Crystal  Symmetry  Case  Method  Remark  Result
Co5Se8(001)  F-43m  4.8 Å film  LDA  -  electronic density of states near the Fermi level (within about 0.2 eV) 0.683 states/eV per atom
Ag4CuIn3  P3m1  V(In)^{0} center (site 2 of 3), 32-atom cell, from the pure elements  PET-MAD-S 1.6 (machine-learned potential)  doubtful: the cells may differ in a second way, such as a distortion that only some of them made, so their differences needn't come from the stated change  energy of formation 0.5 eV